First-principles data

ThAu2 (P6/mmm, hexagonal) by r²SCAN+rVV10 -> ρ 15.51 g/cm³, signed distance to the hull of all other phases (positive above) -66 meV/atom, cohesive energy 5.45 eV/atom, total density of states (TDOS) at EF 0.51 per eV per atom
MgPdBi (F-43m, cubic) by r²SCAN+rVV10 -> E_form -0.49 eV/atom